Computed values

compound; system; theory; result
HfF4(100); ligand transfer F* + Zn(C2H5)2 → C2H5* + ZnF(C2H5), which hands C2H5 to a top Hf atom (originally bonded to 6 F), 1.52 nm² cell; r2SCAN+rVV10; "zero-point correction to the activation barrier from the adsorbed state -0.01 eV; ΔZPE of the transition state relative to the separated reactants 0.02 eV; ZPE correction to the adsorption energy before reaction 0.03 eV; zero-point correction to ΔEr, non-interacting reactants to non-interacting products 0.00 eV"
otherwise H-passivated Si(001)-(2 × 1) surface; "reaction Ga(CH3)2* + H* → GaCH3* + CH4(g) (elimination from an adsorbed fragment; the group's CH3 leaves with the other site's H) at neighbouring atoms of two dimers in one row (Ge-Ga(CH3)2 and Ge-H), periodic cell with a 2.36 nm² cross section"; r2SCAN+rVV10; "zero-point vibrational energy correction to the activation barrier -0.04 eV; ZPVE correction to the reaction energy to the separated products 0.06 eV"
Si(110), with one H on each top Si atom; "etch step Br2(g) → Br (held as an anion, near the surface but with no covalent bond to it) + Br (on the site's own Si and its neighbour Si), with the surface's Si-Si (the named bond) parted (the first reaction of Br2 near the Si-Si chain bond of (*Si)(*SiH)SiBr2; once the site has reacted with 1 HBr), 1.25 nm² cell"; r2SCAN+rVV10; "ZPE correction to the activation energy from the adsorbed state -0.02 eV; ΔZPE (separated reactants → TS) 0.00 eV; zero-point energy correction to the adsorption energy prior to reaction 0.01 eV; ZPE(product) − ZPE(separated reactants) 0.02 eV"
bare GaP(110); etch step NF3(g) → F (on 1 Ga) + NF2 (on 1 P) (NF3 breaking its N-F bond), 1.25 nm² cell; r2SCAN+rVV10; "zero-point correction to the activation barrier from the adsorbed state -0.04 eV; ΔZPE of the transition state relative to the separated reactants -0.01 eV; ZPE correction to the adsorption energy before reaction 0.03 eV; ZPE(product) − ZPE(separated reactants) 0.00 eV"